Computed values

When the nearest metal to an H on metal at an O vacancy holding one H (charge -1; with two electrons trapped on metals) in low-density a-InGaZnO<sub>4</sub> (ρ = 4.75 g/cm³) is calculated with DFT (r2SCAN) (remark: such values missed their lab check; a learned potential made the glass; some sites may ionize in a larger cell; most sites are probably less stable than at charge +1), the average absolute value of e²qQ/h (C_Q) for ⁶⁷Zn at 4 such sites occupied by zinc is 34.8 MHz, the lowest absolute value of C_Q(⁶⁷Zn) across 4 Zn-occupied sites is 22.0 MHz, the largest absolute ⁶⁷Zn NQCC (C_Q) of 4 sites with Zn in that position is 51.8 MHz and the standard deviation (1σ) of the magnitude of the ⁶⁷Zn quadrupolar coupling constant C_Q over 4 Zn sites is 12.8 MHz.